Computed values

* SnMn$_{2}$O$_{6}$ in P4$_{2}$/mnm, tetragonal: a test of r2SCAN+U's magnetic order (no splitting calculated) mean altermagnetic splitting in HSE06 0.000 eV
* FeNi$_{2}$F$_{6}$ in P4$_{2}$/mnm, tetragonal: a study of an altermagnet's splitting in HSE06 (with r2SCAN+U's k-mesh correction) (remark: from a coarse k-mesh) mean altermagnetic splitting in HSE06 0.006 eV
* CoBrCl in I2$_{1}$2$_{1}$2$_{1}$, orthorhombic: a study of an altermagnet's splitting in HSE06 (with r2SCAN+U's k-mesh correction) (remark: from a coarse k-mesh) mean altermagnetic splitting in HSE06 0.062 eV
* Co$_{2}$TeO$_{6}$ in P4$_{2}$/mnm, tetragonal: a test of r2SCAN+U+rVV10's magnetic order (no splitting calculated) mean altermagnetic splitting in HSE06 0.000 eV
* PbFeO2 in Imma: a study of an altermagnet's splitting in HSE06 (with r2SCAN+U's k-mesh correction) (remark: from a coarse k-mesh) mean altermagnetic splitting in HSE06 0.080 eV
* Cu$_{3}$Ba$_{4}$TlO$_{8}$ in P4/mnc, tetragonal: a study of an altermagnet's splitting in HSE06 (with r2SCAN's k-mesh correction) (remark: from a coarse k-mesh) mean altermagnetic splitting in HSE06 0.049 eV
* CoMn(CO3)2 in P21/c: a study of an altermagnet's splitting in HSE06 (with r2SCAN's k-mesh correction) (remark: from a coarse k-mesh) mean altermagnetic splitting in HSE06 0.031 eV
* RuFeO$_{4}$ in I4$_{1}$md, tetragonal: a study of an altermagnet's splitting in HSE06 (with r2SCAN+U's k-mesh correction) (remark: from a coarse k-mesh) mean altermagnetic splitting in HSE06 0.119 eV
* CoSr$_{2}$O$_{2}$Br$_{2}$ in I4/mmm, tetragonal: a test of r2SCAN+U+rVV10's magnetic order (no splitting calculated) mean altermagnetic splitting in HSE06 0.000 eV
* Rb4YCr2F12 in I41md: a study of an altermagnet's splitting in HSE06 (with r2SCAN+U's k-mesh correction) (remark: from a coarse k-mesh) mean altermagnetic splitting in HSE06 0.055 eV
* MoClF$_{2}$ in I4$_{1}$/amd, tetragonal: a study of an altermagnet's splitting in HSE06 (with r2SCAN+U's k-mesh correction) mean altermagnetic splitting in HSE06 0.086 eV
* MnKCl$_{3}$ in Pnma, orthorhombic: a study of an altermagnet's splitting in HSE06 (with r2SCAN+U+rVV10's k-mesh correction) mean altermagnetic splitting in HSE06 0.006 eV
* TcVI$_{6}$ in P4$_{2}$/m, tetragonal: a test of r2SCAN+rVV10's magnetic order (no splitting calculated) mean altermagnetic splitting in HSE06 0.000 eV
* CaMoO3 in P21/c: a study of an altermagnet's splitting in HSE06 (with r2SCAN+U's k-mesh correction) mean altermagnetic splitting in HSE06 0.063 eV
* TcRbF$_{4}$ in C2/c, monoclinic: a study of an altermagnet's splitting in HSE06 (with r2SCAN+rVV10's k-mesh correction) (remark: from a coarse k-mesh) mean altermagnetic splitting in HSE06 0.005 eV
* tolbachite (CuCl$_{2}$): a test of r2SCAN's magnetic order (no splitting calculated) mean altermagnetic splitting in HSE06 0.000 eV
* thiospinel Sc$_{2}$MnS$_{4}$: a test of r2SCAN's magnetic order (no splitting calculated) mean altermagnetic splitting in HSE06 0.000 eV
* CuFeO$_{3}$H$_{2}$F in Cc, monoclinic: a study of an altermagnet's splitting in HSE06 (with r2SCAN's k-mesh correction) (remark: from a coarse k-mesh) mean altermagnetic splitting in HSE06 0.064 eV
* CoF3 in Ibam: a study of an altermagnet's splitting in HSE06 (with r2SCAN+U's k-mesh correction) mean altermagnetic splitting in HSE06 0.075 eV
* FeO in C2/c: a test of r2SCAN+U's magnetic order (no splitting calculated) mean altermagnetic splitting in HSE06 0.000 eV
* Ga$_{2}$FeSe$_{4}$ in P$\bar{4}$2m, tetragonal: a test of r2SCAN's magnetic order (no splitting calculated) mean altermagnetic splitting in HSE06 0.000 eV
* NiAgF$_{4}$ in P2$_{1}$/c, monoclinic: a test of r2SCAN+rVV10's magnetic order (no splitting calculated) mean altermagnetic splitting in HSE06 0.000 eV